First-principles data

Sn2Au2InAg in #160 was studied in MACE-MPA-0 (machine-learned potential), where its ΔE_f equals -0.16 eV atom⁻¹.
InSrP in #156 was studied in r²SCAN, where its ΔE_f equals -0.83 eV atom⁻¹.
ordered Sb2S1.5Se0.5Te in #160 was studied in rVV10, where its ΔE_f equals -0.24 eV atom⁻¹.
Within HSE, ZnLiCsS2 in #119 (remark: doubtful: it includes the strain energy of another functional's geometry) is found to have a ΔE_f of -1.25 eV atom⁻¹.
In2MgCu2Se5 in #8 was studied in r²SCAN, where its ΔE_f equals -0.72 eV atom⁻¹.
Within PBEsol+D3(BJ), Na4Br3F in #221 is found to have a ΔE_f of -1.93 eV atom⁻¹.
NiRu2 in #189 was studied in LDA, where its ΔE_f equals 0.12 eV atom⁻¹.
TlHCl2 in #166 was studied in GGA-PBEsol, where its ΔE_f equals -0.76 eV atom⁻¹.